{"formula": "niobium titanium vanadium silicide (Nb₂TiVSi₄)", "sg": "Pmm2", "xc": "GGA-PBE", "remark": "doubtful: it includes the strain energy of another functional's geometry", "formation enthalpy [eV per atom]": -0.4}
{"formula": "Mn2Fe2Pt2CoNi", "sg": "Pm", "case": "1 + 1 superlattice", "xc": "GGA-PBEsol", "DOS spin polarization near EF [%]": -0.69, "largest local magnetic moment (spin contribution) [μ_B]": 2.859}